Calculated properties

compound, system, functional, remark, hafnium 4f7/2 ionisation energy referred to the adsorbate-free surface's vacuum level after calibration against a single measured line [eV]
OH-terminated amorphous HfO₂ (6.7 OH nm⁻²), "Hf atom (in C8H25HfN4; bonded to 4 N, and to 2 O of the surface) of reacted Hf(NMe2)4 (turned into C8H25HfN4 (with H from the slab, on Hf and O)), coverage 0.84 per nm²", PBEsol ΔSCF on r²SCAN+rVV10 geometries, "its lab check passed, but had no case like this; one small patch, and a learned potential made the glass; its calibration, in a metal, may not carry over; other products may be lower; less sure for a transition metal in a compound", 20.19